compound, symmetry, method, energy of formation [eV/atom]
MnGe2Se4, Pnma, r²SCAN, -0.43